Simulation summary

Compound  Space group  System  Method  Remark  E_form [eV]
Al₂CuLiSe₄  I4̄2m, No. 121  point defect V(Li)⁰, 32-atom cell, from the pure elements  WC  doubtful: it includes the strain energy of another functional's geometry  2.42